Task: estimate the r²SCAN result for an O atom (bonded to 1 In, 1 Ga and 1 Zn; 2.73 Å from the defect) at interstitial H (charge -1; as H on metal; nearest metals Zn at 1.6 Å, In at 2.0 Å, Zn at 2.5 Å, Zn at 2.5 Å and Ga at 3.0 Å) in amorphous form of InGaZnO$_{4}$ (remark: such values missed their lab check; a learned potential made the glass; usually not the lowest form at this charge; the sign means little, as η is near 1).
Answer: quadrupole coupling C_Q of ¹⁷O -4.59 MHz and field-gradient asymmetry η 0.92